With SOGGA11, we obtain for Ag substituting for Mg (site 3 of 3) in Ba2Mg4Sn3Ge (space group C222) (1 in 12) a density of states within about 0.4 eV of the Fermi energy of 0.339 states/eV per atom.
Calculations on tetragonal thallium monosulfide(100) surface (space group I4/mcm, No. 140) (film thickness 3.8 Å) with HSE06 yield an electron affinity χ of 4.09 eV.
Calculations on orthorhombic LuS3Y(110) surface (space group Cmcm, No. 63) (film thickness 7.1 Å) with HSE06 yield an IP of 6.05 eV.
Calculations on a neutral K vacancy in KIBr2 (space group R-3m) (28-atom cell) with PBEsol (remark: doubtful) yield a net spin magnetic moment per cell of 0.498 Bohr magnetons and a maximum local spin moment of 0.032 Bohr magnetons.
With r2SCAN, we obtain for a substitutional tantalum impurity at the barium site (TaBa) in rhombohedral barium bismuth oxide (1 out of 8) a calculated largest gap near EF of 0.567 eV and a calculated energy separation between the highest filled and lowest empty states of 0.000 eV.
Calculations on neutral antisite niobium on the hafnium sublattice (NbHf) (site 2 of 2) in orthorhombic Hf2N4NbZr (space group Pmm2, No. 25) (32-atom supercell, referenced to the pure elements) with PET-OMAD-S (machine-learned potential) yield an E_form of 1.53 eV.
With LDA, we obtain for rhombohedral ordered Ga0.8Al0.2As0.8Sb0.2 (space group R3m, No. 160) (remark: doubtful: it includes the strain energy of another functional's geometry) a formation energy per atom of -0.30 eV per atom.
With PET-MAD-S 1.6 (machine-learned potential), we obtain for hexagonal Al3Au2CuHf3(10-10) surface (space group P-62m, No. 189) (film thickness 17.5 Å) a surface energy σ of 1.99 J/m².
Calculations on tetragonal Al2CuNiRu(100) surface (space group I4mm, No. 107) (film thickness 8.9 Å) with r2SCAN yield an average nearest-neighbor distance of 2.455 angstrom, a film thickness measured between the outermost atomic centers of 7.239 angstrom and a closest atom–atom distance of 2.391 angstrom.
Calculations on orthorhombic GaOZr3 (space group Cmcm, No. 63) with LDA yield a density of states within about 0.4 eV of the Fermi energy of 0.611 states/eV per atom.
With HSE06, we obtain for a (100)-oriented film of Au3Mn (about 8 Å thick, with silver in place of the outermost gold) a WF of 4.15 eV.
Calculations on rhombohedral AlB5Ga2N8 (space group R3m, No. 160) with HSE06 yield a calculated largest gap near EF of 3.383 eV and a calculated energy separation between the highest filled and lowest empty states of 3.383 eV.
With PBEsol, we obtain for orthorhombic Pd3Sb2 (space group Ibam, No. 72) a frequency of the lowest Γ-point optical mode (negative values denote imaginary frequencies) of 63.35 cm^-1.
Calculations on a substitutional scandium impurity at the titanium site (ScTi) in cubic Co7Ge6Ti4 (space group Im-3m, No. 229) (1 out of 8) with PET-OMat-S (machine-learned potential) yield a substitution energy E_sub of -0.47 eV.
With rVV10, we obtain for monoclinic I4MgV (space group P2/m, No. 10) a frequency of the lowest Γ-point optical mode (negative values denote imaginary frequencies) of 64.03 cm^-1.
With rVV10, we obtain for Ba2As3P3 (space group Cm) a calculated bandgap energy of 0.47 eV.
With HSE12s, we obtain for monoclinic Ba2O2RuSe2(010) surface (space group C2/m, No. 12) (film thickness 10.0 Å) a calculated bandgap energy of 0.68 eV.
With PET-OMat-S (machine-learned potential), we obtain for cubic Al2CuNi (space group Fm-3m, No. 225) a formation energy per atom of -0.44 eV per atom.
Calculations on MnCoB2 (space group Pmc21) with r2SCAN yield a lattice parameter along the a axis of 2.977 angstrom, a b lattice parameter of 3.973 angstrom, a unit cell dimension c of 5.427 angstrom, a density of 7.009 g cm⁻³, an average nearest-neighbor distance of 1.956 angstrom and a closest atom–atom distance of 1.795 angstrom.
Calculations on In2BiSe4 (space group Imma) with HSE06 yield a calculated bandgap energy of 0.00 eV.
With PET-MAD-S 1.6+D3(BJ) (machine-learned potential), we obtain for a sheet of Hf3S2Se2Te2 (space group C2) (2 layers) a cleavage energy Ecl of 0.35 J/m².
With PBEsol+D3(BJ), we obtain for the (11-20) surface of Pb2CGe (space group R3m) (6.1 Å film) (remark: doubtful: it includes the strain energy of another functional's geometry) a surface energy σ of 0.12 J/m².
Calculations on tetragonal Al3Zr5(101) surface (space group I4/mcm, No. 140) (film thickness 12.0 Å) with r2SCAN yield a surface energy σ of 1.77 J/m².
With HSE06, we obtain for tetragonal Al2TiV (space group I4/mmm, No. 139) a density of states within about 0.4 eV of the Fermi energy of 0.441 states/eV per atom.
Calculations on cubic K2PRb(110) surface (space group Fm-3m, No. 225) (film thickness 16.8 Å) with HISS yield a calculated minimum vertical band gap of 0.993 eV.
Calculations on a neutral magnesium vacancy (VMg) in orthorhombic ordered Mg0.25Hg0.75Te (space group Pmn21, No. 31) (supercell size: 32 atoms) with HSE06 yield a calculated largest gap near EF of 0.715 eV.
Calculations on tetragonal ordered In0.5Ga0.5Te(101) surface (space group I4/mcm, No. 140) (film thickness 5.2 Å) with HISS (remark: doubtful: it includes the strain energy of another functional's geometry) yield a surface energy σ of 0.14 J/m².
Calculations on hexagonal PdSn(10-10) surface (space group P63/mmc, No. 194) (film thickness 7.1 Å) with r²SCAN+rVV10 yield a WF of 4.39 eV.
With r²SCAN+rVV10, we obtain for hexagonal InLa3Ru(10-10) surface (space group P63/mmc, No. 194) (film thickness 6.5 Å) a surface energy σ of 0.82 J/m².
With r²SCAN+D3(BJ)-ATM, we obtain for a neutral yttrium vacancy (VY) (site 2 of 3) in monoclinic HfN6Y5 (space group C2/m, No. 12) (supercell size: 36 atoms) a density of states within about 0.4 eV of the Fermi energy of 0.028 states/eV per atom.
Calculations on orthorhombic Cu2HgS4Sn(110) surface (space group Pmn21, No. 31) (film thickness 10.1 Å) with SevenNet-0 (machine-learned potential) yield a surface energy σ of 0.18 J/m².
With HSE06, we obtain for tetragonal Al4ScY3(110) surface (space group P4/mmm, No. 123) (film thickness 4.9 Å) (remark: doubtful: it includes the strain energy of another functional's geometry) a surface energy σ of 1.15 J/m².